Computed values

Task: estimate the r2SCAN result for Ir2ZrSi(1 3 0) surface in Cmcm, no. 63.
Answer: specific surface energy 2.13 J m⁻²

Task: estimate the r2SCAN result for CdInCrS4 in Imma, no. 74.
Answer: maximum local magnetic moment 2.79 μ_B, magnetization 0.00 T and lowest energy among non-FM spin configurations, referenced to FM -9 meV per magnetic atom

Q: What does r²SCAN, of the electrons alone, at long wavelengths give for Sr3Ta2O8 in I41/a, no. 88?
A: The Δn is 0.003 and the n is 1.956.

Q: What does HSE06 give for Ba3Al2P4 in Pnma, no. 62?
A: The computed direct gap Eg^dir is 2.02 eV.